Simulation summary

Calculations on a fluorine–hydrogen defect pair (Fᵢ–Hᵢ) in monoclinic hafnium oxide (charge -1, spin 1/2, about C1 symmetry, nucleus: H with 1 O at 0.97 Å and 1 Hf at 2.42 Å, part of the defect, 2.42 Å from the atom with the most spin) with DFT-HSE06 (remark: this charge is never the stable one) yield an eigenvalue of A(¹H) closest to zero of 7.72 MHz, a ¹H principal hyperfine coupling constant (intermediate in magnitude) of 9.30 MHz and a largest-magnitude principal value of the ¹H hyperfine tensor of 14.4 MHz.
With DFT-HSE06, we obtain for a hydrogen–hydrogen defect pair (Hᵢ–Hᵢ) in disilicon dinitride oxide (Si₂N₂O) (Cmc2₁, no. 36) (charge +1, spin 1/2, about C1 symmetry, nucleus: H with 1 H at 1.52 Å, part of the defect and with the most spin) (remark: this charge is never the stable one) an eigenvalue of A(¹H) closest to zero of 1355 MHz, a ¹H principal hyperfine coupling constant (intermediate in magnitude) of 1358 MHz and a largest-magnitude principal value of the ¹H hyperfine tensor of 1368 MHz.